DFT results

Task: estimate the r2SCAN+rVV10 result for a free-standing (010) film of 6 cation layers cut from monoclinic (P21/c) Hf0.5Zr0.5O2 (Hf and Zr in alternate planes, 1×2 cell, bare) (remark: not checked against measurements; the k-mesh can miss a band edge).
Answer: electron affinity (from the bulk band edge, mean of both faces) 3.90 eV

Task: estimate the HSE06 on r2SCAN+rVV10 geometries result for a free-standing (100) film of 6 cation layers cut from monoclinic (P21/c) HfO2 (with 1 × (O replaced by NH) on each face per 27 Å² cell) (remark: not checked against measurements; sensitive to the arrangement of H; the k-mesh can miss a band edge).
Answer: electron affinity (from the bulk band edge, mean of both faces) 1.38 eV